Simulation summary

transition-state theory on rev-vdW-DF2//r2SCAN+rVV10 predicts that the reaction LaCp3 → C15H14La* + H* (by C-H scission, on the surface's metal atoms; LaCp3 = tris(cyclopentadienyl)lanthanum) at a full inhibitor layer of butanethiol (bound by BuSH → C4H9S* + ½ H2; 5.6 per nm²), less one molecule per cell, on bare TiN(100) (1.78 nm² cell, gas at 10 Pa) (remark: not checked against measurements; from a constrained structure, not a true saddle; the final products' energy is unknown; the inhibitors move aside, over an unknown barrier; the reference layer relaxed to a lower form; with estimated vibrations) has a log10 of the net rate per site in s⁻¹ at 150 °C, ignoring competing reactions of -34.2, a log10 of the net rate per site in s⁻¹ at 250 °C, ignoring competing reactions of -27.8 and a log10 of the net rate per site in s⁻¹ at 350 °C, ignoring competing reactions of -23.5.

rev-vdW-DF2//r2SCAN+rVV10 predicts that the reaction O-[C3H9Si]* + Ir(MeCp)(chd) → O-Ir(chd)* + [C3H9Si]MeCp (Ir(MeCp)(chd) = (1,3-cyclohexadiene)(methylcyclopentadienyl)iridium) at a full inhibitor layer of (dimethylamino)trimethylsilane (bound by SiMe3(NMe2) + H* → SiC3H9* + C2H7N; 0.7 per nm²) on methylated amorphous SiO2 with 2.8 Si-CH3/nm² and 1.4 OH/nm² (model of SiOCH) (1.45 nm² of surface per supercell) (remark: not checked against measurements; a higher saddle may lie on the way; one patch of a glass that a learned potential made; the slab may have a lower form) has an ETS − E(separated reactants) of 2.72 eV and an activation energy from the adsorbed state of 3.34 eV.

r2SCAN+rVV10 gives the reaction O-H* + InCp → O-In* + CpH (InCp = (cyclopentadienyl)indium) at a full inhibitor layer of (dimethylamino)trimethylsilane (bound by SiMe3(NMe2) + H* → SiC3H9* + C2H7N; 2.5 per nm²), less one molecule per cell, on a-HfO2 with an OH site density of 6.7 sites/nm² (1.19 nm² of surface per supercell) (remark: not checked against measurements; one patch of a glass that a learned potential made) an ETS − E(separated reactants) of 0.04 eV, an activation energy from the adsorbed state of 0.78 eV, a shift of the transition-state energy by the inhibitor, inhibited less uninhibited surface, each at its best site of 0.14 eV, a final-state energy with products adsorbed, relative to reactants at infinite separation of -0.57 eV and a reaction energy from the separated reactants to the separated products of -0.07 eV.

transition-state theory on optB88-vdW//r2SCAN+rVV10 gives the reaction [C4H9S]* + MoCl5 → Cl* + [C4H9S]MoCl4 at a full inhibitor layer of butanethiol (bound by BuSH → C4H9S* + ½ H2; 6.1 per nm²) on bare W(110) slab (A = 1.48 nm², P = 10 Pa) (remark: not checked against measurements; each molecule is taken to wait as the bound ion; from a constrained structure, not a true saddle; other bonds change too; the top may be a constrained point on the way into the layer; with estimated vibrations) a log kb (base 10, backward reaction, s⁻¹) at 400 °C of 1.8.

r2SCAN+rVV10 gives methanesulfonic acid adsorbed on bare Ru(0001) slab (1.01 nm² of surface per supercell) (remark: a lower, reacted state exists) an adsorption entropy ΔS_ads at 250 °C and 1 bar, harmonic approximation of -173 J/(mol K).